Simulation summary

## reconstructed NH₂- and NH-terminated amorphous Si₃N₄ surface with 3.4 HCl/nm² added, recoil ejection of SiCl(NH2) from the surface, SiCl(NH₂) launched as a whole with 17.62 eV along the outward normal, its Si having 2 bonds to surface N and lying 1.89 Å below the outermost atom, 1.16 nm² surface cell, T = 0 K, single trajectory
r2SCAN molecular dynamics results
remark: a learned potential made the glass
force on the SiCl(NH₂) group directed back towards the surface at 92.47 fs: 0.20 eV/Å
force on the SiCl(NH₂) group directed back towards the surface at 110.47 fs: 0.07 eV/Å
force on the SiCl(NH₂) group directed back towards the surface at 127.6 fs: 0.03 eV/Å